1. HgZnS$_2$ (mercury zinc sulfide) (P3m1): GGA-PBE (remark: without LO-TO splitting) top optical phonon 308 cm⁻¹
2. L12 YPt$_3$, +2% biaxial strain in the (001) plane, other dimensions held: GGA-PBEsol (remark: without LO-TO splitting) top optical phonon 188 cm⁻¹
3. HgZnSSe (R3m): GGA-PBE (remark: without LO-TO splitting) top optical phonon 254 cm⁻¹
4. Ti-Nb-Ta-Al compound TiNbTaAl$_5$ (P4/mmm): GGA-PBEsol (remark: without LO-TO splitting) top optical phonon 330 cm⁻¹